{"compound": "Hf1 O2", "space_group": "No. 137", "system": "(100) face, 5.4 Å film", "method": "GGA-PBE", "ionization potential [eV]": 4.85}
{"compound": "hexagonal LiO", "space_group": "P63/mmc", "system": "(11-20) surface, 7.9 Å film", "method": "GGA-PBE", "ionization potential [eV]": 4.54}